| Formula | Space group | Functional | Calculated VBM–CBM gap [eV] |
|---|---|---|---|
| La2Pd3IrGe4 | P4mm | WC | 0.00 |